Calculated properties

the ring-opening step cyclo[C(C)CHCHC(CC)CHCH]* -> CHCHC(CC)CHCHCC* on the Ru(0001) surface was studied in optB88-vdW//rev-vdW-DF2 (remark: the same calculation in rev-vdW-DF2 missed its lab check), where its barrier height from the adsorbed reactant to the transition state equals 1.28 eV.

Within r2SCAN+rVV10//rev-vdW-DF2, the reaction Zn(hfac)* → Zn* + hfac* on Rh(111) (hfac: hexafluoroacetylacetonate) (remark: the same calculation in rev-vdW-DF2 missed its lab check; the slab's lower magnetic state isn't used) is found to have a barrier height from the adsorbed reactant to the transition state of 0.41 eV.

Within RPBE//rev-vdW-DF2, CCO* → C2* + O* on Mo(111) is found to have a barrier height from the adsorbed reactant to the transition state of 0.75 eV.

Within RPBE//rev-vdW-DF2, CHCHCHCHC* → CCHCHCHC* + H* on Ir(111) is found to have a barrier height from the adsorbed reactant to the transition state of 0.49 eV.

Within optB88-vdW//rev-vdW-DF2, the reaction Al(C2H5)2(EtCp)* → Al(C2H5)(EtCp)* + C2H5* on Al/Ni-terminated NiAl(110) (remark: the same calculation in rev-vdW-DF2 missed its lab check; a bond is so stretched that an adsorbate may be little more than its pieces; the path may not begin at the reactant's pose) is found to have a barrier height from the adsorbed reactant to the transition state of 0.06 eV.